| formula | space group | case | theory | remark | energy of substitution [eV] |
|---|---|---|---|---|---|
| 1T-TiS2 | P-3m1 | Bi substituting for Ti, 1 in 9 | optB88-vdW | doubtful: it includes the strain energy of another functional's geometry | 4.7 |
| KAgGeF6 | F-43m | Sb substituting for Ge, 1 in 4 | PBE+D3(BJ) | doubtful: it includes the strain energy of another functional's geometry | 2.1 |
| Zr4Co7Si6 | #229 | Pt atom occupying a Co lattice site (PtCo) (6-fold site), substitution level 1/14 | PBEsol | - | -0.9 |
| YSeH | #187 | Ca atom occupying an Y lattice site (CaY), (0001) biaxial strain ε_∥ = +0.5% (ordered-cell indexing), 1 of 8 sublattice sites | PBE | doubtful | 2.2 |
| alpha-TiAu | - | Nb atom occupying a Ti lattice site (NbTi), substitution level 1/16 | PBE | - | 0.6 |
| In2GaAlO6 | #187 | Hg atom occupying an Al lattice site (HgAl), substitution level 1/4 | PBE | - | 8.1 |
| CuAlGeSe4 | I-4 | Zn substituting for Al, 1 in 5 | PBEsol | - | 1.2 |
| Hf2TiNb3N6 | #156 | Se atom occupying a N lattice site (SeN) (site 1 of 6), substitution level 1/24 | r²SCAN | doubtful | 5.7 |
| CaCuP | P63/mmc | Mg substituting for Cu, 1 in 8 | PBE | - | 1.0 |
| lithium nitride hydride | #15 | C atom occupying a N lattice site (CN), substitution level 1/4 | SevenNet-0 (machine-learned potential) | - | 3.3 |
| Ba2Ge | Pnma | Al substituting for Ge, 1 in 8 | PBEsol | - | 1.6 |
| titanium monosilicide | #65 | As atom occupying a Si lattice site (AsSi), +0.8% biaxial strain in the (010) plane, 1/16 doping | optB88-vdW | doubtful: it includes the strain energy of another functional's geometry | -0.1 |
| Mg4ZnO5 | #166 | Cl atom occupying an O lattice site (ClO) (site 3 of 3), substitution level 1/20 | PBE+D3 | doubtful: it includes the strain energy of another functional's geometry | 5.5 |
| CsAgO | I4/mmm | P substituting for O, 1 in 12 | LDA | doubtful: it includes the strain energy of another functional's geometry | 3.1 |
| elemental sulfur | #152 | substitutional Se atom (SeS), substitution level 1/27 | PBEsol+D3 | doubtful: it includes the strain energy of another functional's geometry | 0.2 |
| cinnabar (mercury(II) sulfide) | #154 | As atom occupying a S lattice site (AsS), substitution level 1/12 | r²SCAN | - | 1.3 |